Computed values

With revM11, we obtain for a neutral fluorine interstitial in MoLi₂OF₅ in Cm (supercell of 27 atoms) (remark: doubtful) a calculated maximum bandgap in the neighbourhood of the Fermi energy of 9.042 eV. Calculations on a (0 1 0) slab of PdTi in P2₁/m (13.6 Å thick film) with optB86b-vdW (remark: doubtful: it includes the strain energy of another functional's geometry) yield a surface energy per unit area of 2.10 J/m2. With DFT-r2SCAN, we obtain for a (1 1 0) slab of Heusler InNi₂Mg (6.5 Å thick film) a DOS within ~0.2 eV of EF of 0.629 states/eV per atom. Calculations on Sn substituting for Pt in PtS in P42/mmc (1 in 16) with r²SCAN+rVV10 yield a substitution energy E_sub of 0.79 eV. With DFT-r2SCAN, we obtain for a chlorine substitutional on nitrogen in AuMg₃N in Pm3̄m (1-in-8 replacement) a cell parameter a of 4.296 angstrom, a mean dopant-site bond length (CN = 6) of 2.416 angstrom and a relative change in volume per atom of 4.959 %. Calculations on a (1 0 0) slab of Ga₂In₃As₃Sb₂ in Imm2 (4.3 Å thick film) with HISS yield a calculated VBM–CBM gap of 1.47 eV. Calculations on scheelite-type YAsO4 in I41/a with PET-MAD-S 1.6 (machine-learned potential) yield a C44 of 72.91 GPa, a maximum zone-centre phonon frequency ω_max of the modelled cell of 810.7 cm-1, an isotropic Poisson ratio (VRH) of 0.284, a longitudinal sound velocity vl (polycrystalline) of 6.906 km/s, a vt (polycrystal) of 3.792 km/s and a Debye temperature ΘD from the average sound velocity of 554.8 K. Calculations on S substituting for Se (site 4 of 4) in Cd3Zn5Se4Te4 in R3m (1 in 12) with BEEF-vdW (remark: doubtful: it includes the strain energy of another functional's geometry) yield a substitution energy E_sub of -0.14 eV. With DFT (LDA), we obtain for Ni₂Co₆Fe in Immm a DOS within ~0.2 eV of EF of 1.204 states/eV per atom, a spin polarisation in the vicinity of the Fermi level of -69.23 % and a largest atomic spin magnetic moment of 2.510 μB. Calculations on a (112̄0) slab of LuLiTe₂ in R3̄m (18.9 Å thick film) with DFT (LDA) (remark: doubtful: it includes the strain energy of another functional's geometry) yield a surface energy per unit area of 0.73 J/m2. With DFT-HSE06, we obtain for P substituting for As in Ca2AlGeAs in P-1 (1 in 6) a substitution energy E_sub of 0.03 eV. Calculations on OsCsNO₃ in Pnma with DFT-HSE06 yield a calculated VBM–CBM gap of 4.50 eV.